Simulation summary

Calculations on subsurface interstitial F under the Si/Ti-terminated TiSi(210) surface (axes b < c < a, the most weakly bound atom of an adsorbed layer of 10.3 F atoms/nm² (10 per cell), with the others left on the surface, most stable site up to 2.15 Å deep) with rev-vdW-DF2 (remark: metastable, as a structure with a displaced host atom lies over 1 eV lower) yield a vibrational frequency of F in the fixed host (lowest of three modes) of 290 cm⁻¹, a vibrational frequency of F in the fixed host (middle of three modes) of 320 cm⁻¹ and a vibrational frequency of F in the fixed host (highest of three modes) of 392 cm⁻¹.